compound & space group & case & theory & remark & surface energy [J/m²] & measured \\
\hline
C49 TiSi2 & Cmcm & (001) surface, 8.8 Å film & revPBE & doubtful: it includes the strain energy of another functional's geometry & 1.47 & - \\
SrGa2H2 & P-3m1 & (11-20) surface, 8.9 Å film & SevenNet-0 (machine-learned potential) & - & 0.53 & - \\
AlInO$_3$ & No. 160 & (11$\bar{2}$0) face, 6.5 Å film & WC & doubtful: it includes the strain energy of another functional's geometry & 1.48 & - \\
Bi$_3$AuGa$_2$ & No. 191 & (11$\bar{2}$0) face, 8.2 Å film & DFT-PBEsol & - & 0.37 & - \\
PdCo$_2$ & No. 164 & (11$\bar{2}$0) face, 5.1 Å film & PET-OMat-S (machine-learned potential) & - & 1.87 & - \\
calcium sulfate & No. 216 & (110) face, 6.0 Å film & SevenNet-l3i5 (machine-learned potential) & - & 0.20 & - \\
hcp Zn & P63/mmc & (0001) surface, 9.9 Å film & PBE+D3(BJ) & - & 0.75 & surface energy = 0.575 J/m² (hcp, single crystal, (0001) face, cleavage) \\
GaAgAuCo & No. 99 & (110) face, 4.1 Å film & vdW-DF-C09 & doubtful: it includes the strain energy of another functional's geometry & 1.61 & - \\
ScLaSi & No. 139 & (100) face, 4.3 Å film & SevenNet-0 (machine-learned potential) & - & 0.92 & - \\
TiZrGe$_2$Si$_2$ & No. 22 & (110) face, 11.0 Å film & DFT (r2SCAN) & - & 1.81 & - \\
CuPt-ordered Ga2AsSb & R3m & (11-20) surface, 10.4 Å film & PET-MAD-S 1.6 (machine-learned potential) & - & 0.57 & - \\
SnHgTi$_2$ & No. 47 & (110) face, 9.7 Å film & DFT-PBEsol & - & 1.22 & - \\
FeB-type PtY & - & (010) face, 9.0 Å film & PET-MAD-S 1.6 (machine-learned potential) & - & 1.43 & - \\
Sn$_2$CuAu & No. 44 & (010) face, 10.5 Å film & DFT-PBEsol & - & 1.18 & - \\
ω-titanium & - & (10$\bar{1}$0) face, 16.7 Å film & DFT (r2SCAN) & - & 2.31 & Ti (phase not stated): mean surface energy = 1.7 J/m² (high temperature, printed temperature unit doubtful) \\
hexagonal sodium bismuthide & No. 194 & (0001) face, 9.6 Å film & DFT (LDA) & - & 0.30 & - \\
TiCr2Si6 & C222 & (001) surface, 12.7 Å film & MACE-MPA-0 (machine-learned potential) & - & 1.92 & - \\
CsCl-type MnV & - & (110) face, 10.2 Å film & DFT (LDA) & doubtful & 3.68 & - \\
Si2CGe & R3m & (11-20) surface, 5.2 Å film & DFT-PBE & - & 0.63 & - \\
cobalt & No. 225 & (001) face, 5.3 Å film & MACE-MPA-0 (machine-learned potential) & - & 2.65 & Co (Fm-3m): mean surface energy = 2.282 J/m² (high temperature, near melting point) \\
PtIrSi$_2$ & No. 11 & (010) face, 7.1 Å film & DFT-PBE & doubtful: it includes the strain energy of another functional's geometry & 1.89 & - \\
Zr$_2$SiGe & No. 31 & (010) face, 14.0 Å film & DFT (r2SCAN) & doubtful: it includes the strain energy of another functional's geometry & 2.18 & - \\
Al$_3$Ni$_3$Zr$_2$Hf & No. 38 & (010) face, 5.9 Å film & DFT-PBEsol & - & 2.36 & - \\
NaNbO3 & R3c & (11-20) surface, 8.2 Å film & DFT-PBE & doubtful: it includes the strain energy of another functional's geometry & 0.89 & - \\
SrCaCu2Sb2 & P-3m1 & (11-20) surface, 4.5 Å film & PET-MAD-S 1.6 (machine-learned potential) & - & 0.87 & - \\
Co2GeSi & P21 & (001) surface, 13.5 Å film & DFT-PBE & doubtful: it includes the strain energy of another functional's geometry & 1.77 & - \\
zinc germanate & No. 122 & (110) face, 5.0 Å film & PET-OMAD-S (machine-learned potential) & - & 0.80 & - \\
Cr$_2$Nb$_2$CN & No. 11 & (010) face, 7.6 Å film & r2SCAN+rVV10 & doubtful: it includes the strain energy of another functional's geometry & 3.18 & - \\
In$_2$NAs & No. 160 & (11$\bar{2}$0) face, 7.7 Å film & DFT (r2SCAN) & doubtful: it includes the strain energy of another functional's geometry & 0.37 & - \\
Al$_2$GaInN$_4$ & No. 8 & (010) face, 6.5 Å film & DFT (r2SCAN) & - & 1.89 & - \\
CaSnO3 & R-3 & (0001) surface, 10.2 Å film & MACE-MPA-0 (machine-learned potential) & - & 0.87 & - \\
Cu2GaAlO4 & P-3m1 & (10-10) surface, 7.6 Å film & DFT-PBEsol & - & 0.91 & - \\